With PBEsol on HSE06 geometries, we obtain for Fe on Ga's site next to interstitial Be in wurtzite GaN (space group P63mc) (charge +1, spin 2, about Cs symmetry, nucleus: Ga with 4 N at 1.92 to 1.96 Å, 3.15 Å from the atom with the most spin, mean of 2 alike) an e²qQ/h for ⁶⁹Ga of 6.28 MHz and an integrated spin magnetization in the atom's Voronoi volume of 0.013 electrons. Calculations on a pair made of aluminum replacing gallium and lithium replacing gallium in monoclinic Ga2O3 (charge +1, spin 3/2, on the Ga site with 4 O at a mean 1.84 Å and the Ga site with 6 O at a mean 2.00 Å, about C1 symmetry, nucleus: Ga with 4 O at 1.82 to 1.89 Å, 3.64 Å from the atom with the most spin) with DD-PBE0 on HSE06 geometries (remark: the ground state is unsure; the sign means little, as η is near 1) yield an e²qQ/h for ⁶⁹Ga of 24.1 MHz.